Calculated properties

Compound & Symmetry & Case & Functional & Remark & Result \\
\hline
YMgCu4 & F-43m & - & r2SCAN + SOC + Boltzmann transport & the same calculation in r2SCAN missed its lab check & electron mean free path at 295 K, ρλ/ρph 9.89 nm; current-weighted average mean free path of electrons at 295 K 10.7 nm \\
amorphous Al2O3 with 7.2 OH per nm² & - & reaction Mo(CO)6 → Mo(CO)5* + CO at a full inhibitor layer of bis(dimethylamino)dimethylsilane (bound by SiMe2(NMe2)2 + H* → SiC4H12N* + C2H7N; 1.8 per nm²), less one molecule per cell,, 1.11 nm² cell & optB88-vdW//r2SCAN+rVV10 & not checked against measurements; an unconfirmed saddle; one patch of a glass that a learned potential made; the slab has a lower form & transition-state energy relative to the separated reactants 0.16 eV; Ea from the adsorbed state 1.09 eV \\
TiN (100), bare & - & reaction MoO2Cl2 → MoO2Cl* + Cl* at a full inhibitor layer of HCOOH (bound by HCOOH → CHO2* + ½ H2; 5.6 per nm²), less one molecule per cell,, 1.78 nm² periodic slab, gas held at 10 Pa & transition-state theory on optB88-vdW//r2SCAN+rVV10 & not checked against measurements; from a constrained structure, not a true saddle; with estimated vibrations & Arrhenius activation energy of the surface reaction starting from the adsorbed state at 400 °C 0.04 eV; base-10 logarithm of the unimolecular rate constant from the adsorbed state in s⁻¹ at 400 °C 12.9; log10(k_−1/s⁻¹) for the reverse step at 400 °C 12.0; base-10 logarithm of the per-site forward rate in s⁻¹ at 400 °C, assuming no reverse reaction 4.2 \\
amorphous SiO2 film surface with an areal OH density of 4.1/nm² & - & reaction O-H* + RuO4 → O-RuO3(OH)* at a full inhibitor layer of butanoic acid (bound by nPrCOOH + OH* → C4H7O2* + H2O; 3.4 per nm²), less one molecule per cell,, supercell area of 1.45 nm² & r2SCAN+rVV10 & not checked against measurements; one patch of a glass that a learned potential made; the slab has a lower form & transition-state energy relative to the separated reactants 0.68 eV; Ea from the adsorbed state 1.26 eV; transition-state destabilization by the inhibitor (positive if raised), inhibited minus uninhibited surface at their respective best sites 0.05 eV; ΔE_rxn (separated reactants → adsorbed products) 0.63 eV \\